1. Sr$_2$Ge$_5$S$_{12}$ (P1): r²SCAN volume per atom 26.0 A^3/atom
2. LaIr4PbB4 (F222): r²SCAN volume per atom 15.2 A^3/atom